First-principles data

GaV2C (R3m, rhombohedral) / DFT-PBEsol / average volume per atom: 12 A^3/atom
GaTi4Ge (P4/mmm, tetragonal) / rSCAN / DOS near EF (about ±0.2 eV): 0.452 states/eV per atom
SrLi4Sb2 (R-3m, rhombohedral) / PET-OMat-S (machine-learned potential) (remark: without LO-TO splitting) / top zone-centre optical mode: 375 cm-1
TiZrHfTe6 (P312, trigonal) / HSE06+D3(BJ) / average volume per atom: 27 A^3/atom
Nb2HfC2 (C2/m, monoclinic) / PET-OMAD-S (machine-learned potential) / average volume per atom: 14 A^3/atom
Al2CuMo (P4/mmm, tetragonal) / DFT (LDA) / heat of formation: -0.2 eV atom⁻¹
InNaCs2I4 (P2/m, monoclinic) / DFT-PBEsol / hole conductivity effective mass (directional harmonic mean): 0.878 m_0 / G_Hill: 5.54 GPa / aggregate Young's modulus Y (VRH): 14.60 GPa / ν (Hill average): 0.317 / polycrystalline longitudinal sound velocity: 2.224 km s⁻¹
ThTeF2 (Pmmn, orthorhombic), -1.6% [001] uniaxial strain / DFT-r2SCAN / average volume per atom: 19 A^3/atom